formula, symmetry, case, method, remark, result
AuMoSe4, #10, -, SevenNet-0 (machine-learned potential), -, elastic Debye temperature 164.3 K
TaWCr2, Fm-3m, -, HSEsol, -, calculated band gap 0.00 eV
Al5N2As3, #44, -, LAK, -, calculated band gap 0.00 eV
Sn2SiGe, #44, -, r2SCAN, -, mean distance from Si to its 4 nearest neighbours 2.561 Å
Al3In4N6As, #160, -, r2SCAN, -, calculated band gap 0.00 eV
HgCd3Mg2Te6, #156, -, PBEsol, -, bulk modulus 40 GPa
Sr2TeI2, P-3m1, -1% biaxial strain in the (0001) plane, HSE06+BSE, -, binding energy of the lowest direct exciton 0.637 eV; energy of the lowest bright exciton 3.409 eV; refractive index at 589 nm with excitons 2.392
GaK4Br5, #79, ε_biax = +1% in the (001) plane, LDA, -, volume 31.7 Å³/atom
B5As2P3, #160, -, PBEsol, -, calculated band gap 0.88 eV
Al4InP4Sb, #160, uniaxially strained by -3% along [11-20], r2SCAN, -, lowest optical phonon at the zone centre (negative if imaginary) 41.43 cm⁻¹
Al2AsSb, #156, ε_biax = -1.2% in the (10-10) plane, LDA, -, "energy relative to the unstrained cell 3.059 meV/atom; mean in-plane stress, positive in tension -1.634 GPa"
Sn3Ge4C3, #8, -, LDA, "doubtful: the k-mesh, or the interpolation on it, may be too coarse", density of states within about 0.4 eV of the Fermi level 0.213 states/eV per atom
PbGe4S2Se3, #160, -, HSE06, -, calculated band gap 0.82 eV
Ba3Lu2S6, I4/mmm, -, r2SCAN, -, volume 29.4 Å³/atom
Ti2Mo2S5Te3, P3m1, +2.25% uniaxial strain along [1-100], HSE06+D3(BJ), -, calculated band gap 0.00 eV
Al3Pd2Y, #191, -, LDA, -, volume 16.8 Å³/atom